When Si2Cl6 adsorbed on the Si-terminated Mo3Si(110) surface is calculated with rev-vdW-DF2 (remark: this method missed its lab check on binding energies), the harmonic free energy of adsorption at 10 Pa (200 °C) is 0.68 eV, the harmonic free energy of adsorption at 10 Pa (300 °C) is 0.94 eV and the harmonic free energy of adsorption at 10 Pa (400 °C) is 1.20 eV.
We ran optB88-vdW//rev-vdW-DF2 on CH2NH adsorbed on Al-terminated Al3Ti(110) (remark: the same calculation in rev-vdW-DF2 missed its lab check on binding energies) and found that its harmonic free energy of adsorption at 10 Pa (200 °C) is -0.30 eV, its harmonic free energy of adsorption at 10 Pa (300 °C) is -0.03 eV and its harmonic free energy of adsorption at 10 Pa (400 °C) is 0.24 eV.
When adsorbed CH3N(CH3)CH2C(CH3)O on Ni–Si-terminated NiSi(010) (lattice constants ordered b < a < c) is calculated with rev-vdW-DF2 (remark: this method missed its lab check on binding energies), the harmonic free energy of adsorption at 10 Pa (200 °C) is -1.25 eV, the harmonic free energy of adsorption at 10 Pa (300 °C) is -0.91 eV and the harmonic free energy of adsorption at 10 Pa (400 °C) is -0.57 eV.
When SiBr3CH3 on W(110) is calculated with r2SCAN+rVV10//rev-vdW-DF2 (remark: the same calculation in rev-vdW-DF2 missed its lab check on binding energies), the harmonic free energy of adsorption at 10 Pa (200 °C) is 0.19 eV, the harmonic free energy of adsorption at 10 Pa (300 °C) is 0.44 eV and the harmonic free energy of adsorption at 10 Pa (400 °C) is 0.69 eV.